Computed values

compound, symmetry, functional, inverse screening length [Å⁻¹]
wurtsalt ZnZrN2, -, a fit to the RPA's screening (on r2SCAN's bands), 1.44
strontium magnesium hydride SrMgH4, Cmc2_1, a fit to the RPA's screening (on r2SCAN's bands), 1.21
Hg2GeSe4, P-42m, a fit to the RPA's screening (on r2SCAN's bands), 1.19
As2TeSe2, R-3m, a fit to the RPA's screening (on r2SCAN's bands), 1.22